Calculated properties

CaFS2Sb (Pca2_1, orthorhombic) by r2SCAN+rVV10 => magnetic moment per atom 0.0 μB/atom